1. OH-terminated α-cristobalite SiO$_2$(101) with 4.9 OH nm⁻² as single silanols, reaction O-H* + SiMe4 → O-SiMe3* + CH4 (first ligand exchange), lateral cell size 1.63 nm²: r²SCAN+rVV10 Si–O interatomic distance for the new bond in the product structure 1.67 Å